## gaseous C2F2, name: difluoroacetylene
binary-encounter-Bethe (BEB) theory on G0W0 levels//ωB97X-D3(BJ) results
remark: not checked against measurements
electron-impact ionization rate coefficient (Maxwellian electrons, kT = 2 eV): 7.1e-17 m³/s
electron-impact ionization rate coefficient (Maxwellian electrons, kT = 3 eV): 6.6e-16 m³/s
electron-impact ionization rate coefficient (Maxwellian electrons, kT = 5 eV): 4.9e-15 m³/s
electron-impact ionization rate coefficient (Maxwellian electrons, kT = 10 eV): 3e-14 m³/s

## gaseous Ir(OH)2, name: dihydroxoiridium
binary-encounter-Bethe (BEB) theory on G0W0 levels//ωB97X-D3(BJ) results
remark: not checked against measurements; a ground state's spin is unsure; spin-contaminated
electron-impact ionization rate coefficient (Maxwellian electrons, kT = 2 eV): 4.8e-16 m³/s
electron-impact ionization rate coefficient (Maxwellian electrons, kT = 3 eV): 3.3e-15 m³/s
electron-impact ionization rate coefficient (Maxwellian electrons, kT = 5 eV): 1.8e-14 m³/s
electron-impact ionization rate coefficient (Maxwellian electrons, kT = 10 eV): 8.3e-14 m³/s

## gaseous InS, name: indium monosulfide
binary-encounter-Bethe (BEB) theory on G0W0 levels//ωB97X-D3(BJ) results
remark: not checked against measurements
electron-impact ionization rate coefficient (Maxwellian electrons, kT = 2 eV): 7.9e-16 m³/s
electron-impact ionization rate coefficient (Maxwellian electrons, kT = 3 eV): 4.7e-15 m³/s
electron-impact ionization rate coefficient (Maxwellian electrons, kT = 5 eV): 2.3e-14 m³/s
electron-impact ionization rate coefficient (Maxwellian electrons, kT = 10 eV): 8.8e-14 m³/s

## gaseous CF3C≡CH, name: 3,3,3-trifluoropropyne
binary-encounter-Bethe (BEB) theory on G0W0 levels//ωB97X-D3(BJ) results
remark: not checked against measurements
electron-impact ionization rate coefficient (Maxwellian electrons, kT = 2 eV): 6.1e-17 m³/s
electron-impact ionization rate coefficient (Maxwellian electrons, kT = 3 eV): 7.1e-16 m³/s
electron-impact ionization rate coefficient (Maxwellian electrons, kT = 5 eV): 6.2e-15 m³/s
electron-impact ionization rate coefficient (Maxwellian electrons, kT = 10 eV): 4.2e-14 m³/s

## gaseous ScCl2Br, name: bromodichloroscandium
binary-encounter-Bethe (BEB) theory on G0W0 levels//ωB97X-D3(BJ) results
remark: not checked against measurements
electron-impact ionization rate coefficient (Maxwellian electrons, kT = 2 eV): 3.2e-16 m³/s
electron-impact ionization rate coefficient (Maxwellian electrons, kT = 3 eV): 3.1e-15 m³/s
electron-impact ionization rate coefficient (Maxwellian electrons, kT = 5 eV): 2.1e-14 m³/s
electron-impact ionization rate coefficient (Maxwellian electrons, kT = 10 eV): 1.1e-13 m³/s

## gaseous GeH2(OMe2), name: (dimethyl ether)dihydridogermanium
binary-encounter-Bethe (BEB) theory on G0W0 levels//ωB97X-D3(BJ) results
remark: not checked against measurements
electron-impact ionization rate coefficient (Maxwellian electrons, kT = 2 eV): 8.1e-16 m³/s
electron-impact ionization rate coefficient (Maxwellian electrons, kT = 3 eV): 4.8e-15 m³/s
electron-impact ionization rate coefficient (Maxwellian electrons, kT = 5 eV): 2.4e-14 m³/s
electron-impact ionization rate coefficient (Maxwellian electrons, kT = 10 eV): 1e-13 m³/s

## gaseous B(AsH3), name: (arsine)boron
binary-encounter-Bethe (BEB) theory on G0W0 levels//ωB97X-D3(BJ) results
remark: not checked against measurements
electron-impact ionization rate coefficient (Maxwellian electrons, kT = 2 eV): 9.1e-16 m³/s
electron-impact ionization rate coefficient (Maxwellian electrons, kT = 3 eV): 4.6e-15 m³/s
electron-impact ionization rate coefficient (Maxwellian electrons, kT = 5 eV): 2e-14 m³/s
electron-impact ionization rate coefficient (Maxwellian electrons, kT = 10 eV): 7.9e-14 m³/s

## gaseous YCl3(thf), name: trichloro(tetrahydrofuran)yttrium
binary-encounter-Bethe (BEB) theory on G0W0 levels//ωB97X-D3(BJ) results
remark: not checked against measurements
electron-impact ionization rate coefficient (Maxwellian electrons, kT = 2 eV): 5.7e-16 m³/s
electron-impact ionization rate coefficient (Maxwellian electrons, kT = 3 eV): 5.2e-15 m³/s
electron-impact ionization rate coefficient (Maxwellian electrons, kT = 5 eV): 3.6e-14 m³/s
electron-impact ionization rate coefficient (Maxwellian electrons, kT = 10 eV): 1.9e-13 m³/s